Calculations on an O atom (bonded to 2 Ga and 1 Zn; 2.94 Å from the defect) at interstitial H (charge -1; as H on metal; nearest metals Ga at 1.7 Å, Zn at 1.7 Å, Zn at 3.4 Å, In at 3.6 Å and Zn at 3.6 Å) in amorphous InGaZnO₄ with a low mass density of 4.75 g cm⁻³ with LAK on r²SCAN geometries (remark: such values missed their lab check; a learned potential made the glass; usually not the lowest form at this charge; the sign means little, as η is near 1) yield a quadrupole coupling C_Q of ¹⁷O of -4.11 MHz.

With r²SCAN+rVV10, we obtain for GeCl₄(ads) on a-Al₂O₃, OH site density 7.2 /nm² (coverage 0.90 per nm², intact) (remark: one small patch, and a learned potential made the glass; the surface is metastable, as it has a lower form; a bond of the surface opens) a deformation energy of the surface of 0.38 eV, a deformation energy of the adsorbate of 1.23 eV, an interaction energy of the deformed adsorbate and surface of -2.53 eV, a nonlocal dispersion term of the adsorption energy of -0.49 eV, a zero-point energy change on adsorption of 0.02 eV and a highest harmonic wavenumber of the adsorbate of 425 cm-1.

Calculations on single Rh atom on Se-deficient freestanding monolayer 1T-PtSe₂, one Se atom removed from the top surface with r²SCAN+rVV10 (remark: not checked against measurements; from below, a trap on the path costs more to leave) yield a barrier to pass through the sheet from where it lands (from above) of 2.28 eV and a barrier to pass through the sheet from where it lands (from below) of 0.86 eV.

With RPBE ΔSCF on r²SCAN+rVV10 geometries, we obtain for a C atom (bonded to H and 2 C; one of 2 alike) of intact adsorbed NiCp2 on clean RuAl(110) surface (coverage 1.00 per nm²) (remark: its lab check passed, but had no case like this; partly dissociated, with a bond stretched by over 18%) a core-level C 1s binding energy (from the Fermi level, calibrated to one measured line) of 283.75 eV.

With r²SCAN+rVV10, we obtain for the band of the torsion of CH3 bonded to C (one mode per cell) at the reacting site after the step O-H* + Si(nPr)Cl3 → O-Si(nPr)Cl2* + HCl on (101)-oriented alpha-cristobalite SiO₂ with 4.9 Q3 Si-OH surface sites per nm² (1.6 nm² cell) (remark: not checked against measurements; the product may have lower forms; less sure, as it couples to atoms that were held) an infrared intensity (per cell, field normal to the surface) of 0.2 km/mol.

With r²SCAN+rVV10, we obtain for the reaction SiMe2(nBu)(NMe2) → C8H20NSi* + H* (by C-H scission; SiMe2(nBu)(NMe2) = butyl(dimethylamino)dimethylsilane) on clean (110) facet of W (1.13 nm² cell) (remark: this method missed its lab check on barriers; crowded by its periodic images) an activation barrier (from the adsorbed state) of 0.29 eV and a transition-state energy (relative to the separated reactants) of -1.43 eV.

With ωB97M(2)//PBE0-D3(BJ), we obtain for the gas-phase reaction Al(CH3CH(CH3)O)(C2H5)2 → Al(CH3CH(CH3)O)(C2H5)(CH2) + CH3 (remark: not checked against measurements) a reaction enthalpy at 298 K of 349.3 kJ/mol.

With transition-state theory on ωB97M-V//r²SCAN+rVV10, we obtain for the reaction Si-H* + AlCl3 → Si-AlCl2* + HCl (ligand exchange on a hydrogen-ended surface) on Si(100)-2×1 with both atoms of every dimer capped by a single H (1.18 nm² cell) (remark: not checked against measurements; the products lie above the transition state) a log10 of the rate constant of crossing the barrier in s⁻¹ (from the adsorbed state, 300 °C) of -1.7 and a log10 of the rate constant of crossing the barrier in s⁻¹ (from the adsorbed state, 400 °C) of 0.5.